Calculations on Bi on Si's site next to Pt on Si's site in diamond cubic Si [Fd-3m] (net spin 0 μB at charge +1 and 1 μB at charge 0) with DD-r2SCAN (remark: the spin is unsure; such values missed their lab check) yield an energy released on relaxing charge state +1 from the equilibrium geometry of charge state 0 to its own of 0.21 eV and an energy released on relaxing charge state 0 from the equilibrium geometry of charge state +1 to its own of 0.18 eV.